First-principles data

| Crystal | Space group | System | Functional | Result |
|---|---|---|---|---|
| Y6AlSnC2 | Fm-3m | - | MACE-MPA-0 (machine-learned potential) | lowest optical phonon at the zone centre (negative if imaginary) 25.08 cm⁻¹ |
| BaSrLa4Ca2O10 | I422 | - | DFT-r2SCAN | mean electron mass 0.79 m_e |
| TaRh | P4/mmm | - | DFT-PBEsol | energy of formation -0.48 eV/atom |
| NaTl4Br3I2 | C2/m | - | DFT-HSE06 | calculated smallest direct gap 3.429 eV; shear modulus (Hill average) 5.71 GPa; Young's modulus (Hill average) 14.89 GPa; Poisson's ratio (Hill average) 0.304; longitudinal speed of sound in a polycrystal 1.900 km/s; transverse speed of sound in a polycrystal 1.009 km/s |
| HgI3 | C2 | - | DFT-PBEsol | lowest optical phonon at the zone centre (negative if imaginary) 21.38 cm⁻¹; mean electronic relative permittivity 6.164; long-wavelength refractive index (mean over directions) 2.483 |
| ilmenite-type zinc metatitanate | - | +2.4% biaxial strain in the (0001) plane, other dimensions held | DFT-r2SCAN | lowest optical phonon at the zone centre (negative if imaginary) 117.7 cm⁻¹; mean electronic relative permittivity 5.340; long-wavelength refractive index (mean over directions) 2.311; birefringence (extraordinary less ordinary index) -0.259 |
| SnBiO2Br | I4mm | - | DD-r2SCANH | calculated smallest direct gap 2.807 eV |
| Cd2HgZnS4 | Pmm2 | - | DD-r2SCANH | calculated band gap 2.10 eV |